Calculated properties

crystal  measured  functional  bulk modulus [GPa]
monoclinic zirconia  bulk modulus 210 GPa (ZrO2 type, 7-coordinated)  PET-OMAD-S (machine-learned potential)  168